the aqueous equilibrium [SbCl2(OH)2]⁻ + Cl⁻ + H⁺ ⇌ [SbCl3(OH)]⁻ + H2O / r²SCAN-D4/SMD//B3LYP-D4 with no outer waters and a literature proton hydration energy (remark: not checked against measurements, and ωB97M-V/SMD's mean absolute error on binding constants is 8.1 log units) / common logarithm of the reaction equilibrium constant at 25 °C 8.6
proton-assisted ligand exchange of aqueous [TiOCl$_2$(H$_2$O)$_3$] with Cl⁻ ([TiOCl$_2$(H$_2$O)$_3$] + Cl⁻ + H⁺ ⇌ [TiCl$_3$(OH)(H$_2$O)$_2$] + H$_2$O) / ωB97M-V/SMD//B3LYP-D4 with 12 explicit outer waters plus a DLPNO-CCSD(T) correction found without them (remark: not checked against measurements, and ωB97M-V/SMD's mean absolute error on binding constants is 1.8 log units) / common logarithm of the reaction equilibrium constant at 25 °C -6.7
reaction [As(OH)$_3$] + C$_4$H$_6$O$_6$ ⇌ [As(C$_4$H$_4$O$_6$)(OH)] + 2 H$_2$O in aqueous solution, ligand, in any protonation state: L-tartrate / LC-ωPBE-D3(BJ)/SMD//B3LYP-D4 with no outer waters (remark: not checked against measurements, and ωB97M-V/SMD's mean absolute error on binding constants is 8.1 log units) / common logarithm of the reaction equilibrium constant at 25 °C 1.5
aqueous equilibrium [WO3(OH)]⁻ + C2H4O2 + H2O ⇌ [WO2(C2H3O2)(OH)2(H2O)]⁻, ligand, in any protonation state: acetate / ωB97M-V/C-PCM//B3LYP-D4 with no outer waters (remark: not checked against measurements, and ωB97M-V/SMD's mean absolute error on binding constants is 8.1 log units) / common logarithm of the reaction equilibrium constant at 25 °C 2.2
substitution step from [MoO$_2$(OH)$_2$(H$_2$O)] + C$_3$H$_4$O$_4$ to [MoO$_2$(C$_3$H$_3$O$_4$)(OH)(H$_2$O)] + H$_2$O in water, ligand, in any protonation state: malonate / DLPNO-CCSD(T)/CBS//B3LYP-D4 plus ωB97M-V/SMD solvation with no outer waters (remark: not checked against measurements, and ωB97M-V/SMD's mean absolute error on binding constants is 8.1 log units) / common logarithm of the reaction equilibrium constant at 25 °C 1.4
proton-assisted ligand exchange of aqueous [GeCl$_3$(OH)] with Cl⁻ ([GeCl$_3$(OH)] + Cl⁻ + H⁺ ⇌ [GeCl$_4$] + H$_2$O) / r²SCAN-D4/SMD//B3LYP-D4 with no outer waters and a literature proton hydration energy (remark: not checked against measurements, and ωB97M-V/SMD's mean absolute error on binding constants is 8.1 log units) / common logarithm of the reaction equilibrium constant at 25 °C 1.8
aqueous-phase association [MoO(OH)$_3$(H$_2$O)] + NH$_3$ ⇌ [MoO(NH$_3$)(OH)$_3$(H$_2$O)] / ωB97M-V/C-PCM//B3LYP-D4 with no outer waters (remark: not checked against measurements, and ωB97M-V/SMD's mean absolute error on binding constants is 8.1 log units) / common logarithm of the reaction equilibrium constant at 25 °C 4.4
reaction [Hf(C$_3$H$_2$O$_4$)(OH)$_2$(H$_2$O)$_4$] + C$_3$H$_4$O$_4$ ⇌ [Hf(C$_3$H$_2$O$_4$)$_2$(H$_2$O)$_3$] + 3 H$_2$O in aqueous solution, ligand, in any protonation state: malonate / PBE0-D3(BJ)/SMD//B3LYP-D4 with 12 explicit outer waters (remark: not checked against measurements, and ωB97M-V/SMD's mean absolute error on binding constants is 1.8 log units) / common logarithm of the reaction equilibrium constant at 25 °C 13.2